Calculations on tricarbonyl(trimethylenemethane)ruthenium adsorbed on a full inhibitor layer of CF3COOH (bound by CF3COOH + NH2* → C2O2F3* + NH3; 3.4 per nm²) on amorphous Si3N4 with 4.3×10¹⁴ cm⁻² NH2 and 4.3×10¹⁴ cm⁻² NH (10 Pa gas pressure, 1.16 nm² cell) with transition-state theory on rev-vdW-DF2//r2SCAN+rVV10 (remark: not checked against measurements; one patch of a glass that a learned potential made; the slab has a lower form; with estimated vibrations) yield a common logarithm of the fraction of sites occupied by the intact molecule at equilibrium at 250 °C, disregarding reactions of -10.5.
With transition-state theory on optB88-vdW//r2SCAN+rVV10, we obtain for MoCl5 adsorbed on a full inhibitor layer of benzotriazole (bound by benzotriazole + OH* → C6H4N3* + H2O; 3.6 per nm²) on amorphous Al2O3 with 7.2 OH/nm² (10 Pa gas pressure, 1.11 nm² cell) (remark: not checked against measurements; one patch of a glass that a learned potential made; the slab has a lower form; with estimated vibrations) a common logarithm of the fraction of sites occupied by the intact molecule at equilibrium at 400 °C, disregarding reactions of -7.1.
With transition-state theory on ωB97M-V//r2SCAN+rVV10, we obtain for HfCl4 adsorbed on a full inhibitor layer of butanethiol (bound by BuSH + OH* → C4H9S* + H2O; 2.7 per nm²) on amorphous TiO2 with 4.1 OH per nm² (1.46 nm² cell, gas at 10 Pa) (remark: not checked against measurements; one patch of a glass that a learned potential made; with estimated vibrations) a common logarithm of the fraction of sites occupied by the intact molecule at equilibrium at 250 °C, disregarding reactions of 0.0.
With transition-state theory on r2SCAN+rVV10, we obtain for Mo(CO)6 adsorbed on a full inhibitor layer of benzenethiol (bound by PhSH → C6H5* + S* + ½ H2; 2.0 per nm²), less one molecule per cell, on bare Mo(110) surface (10 Pa gas pressure, 1.54 nm² cell) (remark: not checked against measurements; the adsorbed molecule has taken so much charge that it has all but reacted; with estimated vibrations) a common logarithm of the fraction of sites occupied by the intact molecule at equilibrium at 250 °C, disregarding reactions of 0.0.
With transition-state theory on optB88-vdW//r2SCAN+rVV10, we obtain for (cyclopentadienyl)tris(dimethylamido)hafnium adsorbed on a full inhibitor layer of aniline (bound by aniline + OH* → C6H6N* + H2O; 4.2 per nm²) on amorphous HfO2 with 6.7 OH per nm² (1.19 nm² cell, gas at 10 Pa) (remark: not checked against measurements; one patch of a glass that a learned potential made; with estimated vibrations) a common logarithm of the fraction of sites occupied by the intact molecule at equilibrium at 250 °C, disregarding reactions of -6.9.
Calculations on phenylphosphonic acid adsorbed on bare W(110) surface (10 Pa gas pressure, 1.13 nm² cell) with transition-state theory on rev-vdW-DF2//r2SCAN+rVV10 (remark: this method missed its lab check on desorption) yield a common logarithm of the fraction of sites occupied by the intact molecule at equilibrium at 250 °C, disregarding reactions of 0.0.
With transition-state theory on optB88-vdW//r2SCAN+rVV10, we obtain for H2 adsorbed on Si(100)-(2×1), with one H on each dimer atom, carrying the product of Si-H* + RuCpEt(CO)2 → Si-RuEt(CO)2* + CpH (10 Pa gas pressure, 1.18 nm² cell) (remark: not checked against measurements; includes a rearrangement of the surface) a common logarithm of the fraction of sites occupied by the intact molecule at equilibrium at 250 °C, disregarding reactions of -4.2.
Calculations on methoxo(methyl)bis(methylcyclopentadienyl)hafnium adsorbed on a full inhibitor layer of pyridine (bound by pyridine → pyridine*; 2.5 per nm²), less one molecule per cell, on bare Ru(0001) surface (10 Pa gas pressure, 1.57 nm² cell) with transition-state theory on r2SCAN+rVV10 (remark: not checked against measurements; with estimated vibrations) yield a common logarithm of the fraction of sites occupied by the intact molecule at equilibrium at 250 °C, disregarding reactions of -1.3.
With transition-state theory on optB88-vdW//r2SCAN+rVV10, we obtain for pyridine adsorbed on amorphous WO3 with 4.1 × 10¹⁴ OH/cm² (model of W native oxide) (10 Pa gas pressure, 1.46 nm² cell) (remark: not checked against measurements; one patch of a glass that a learned potential made) a common logarithm of the fraction of sites occupied by the intact molecule at equilibrium at 250 °C, disregarding reactions of -1.9.
With transition-state theory on optB88-vdW//r2SCAN+rVV10, we obtain for (cyclopentadienyl)tris(dimethylamido)hafnium adsorbed on bare TiN(100) surface (10 Pa gas pressure, 1.16 nm² cell) (remark: not checked against measurements; crowded by its periodic images) a common logarithm of the fraction of sites occupied by the intact molecule at equilibrium at 250 °C, disregarding reactions of -1.5.
With transition-state theory on r2SCAN+rVV10, we obtain for MoO2Cl2 adsorbed on a full inhibitor layer of aniline (bound by aniline → aniline*; 1.8 per nm²), less one molecule per cell, on bare Pt(111) surface (10 Pa gas pressure, 1.67 nm² cell) (remark: not checked against measurements; with estimated vibrations) a common logarithm of the fraction of sites occupied by the intact molecule at equilibrium at 400 °C, disregarding reactions of 0.0.
With transition-state theory on HSE06-D3(BJ)//r2SCAN+rVV10, we obtain for dichlorobis(cyclopentadienyl)hafnium adsorbed on a full inhibitor layer of bis(dimethylamino)dimethylsilane (bound by SiMe2(NMe2)2 + H* → SiC4H12N* + C2H7N; 2.1 per nm²) on amorphous SiO2 with 4.1 OH/nm² (10 Pa gas pressure, 1.45 nm² cell) (remark: not checked against measurements; one patch of a glass that a learned potential made; the slab has a lower form; with estimated vibrations) a common logarithm of the fraction of sites occupied by the intact molecule at equilibrium at 250 °C, disregarding reactions of -5.5.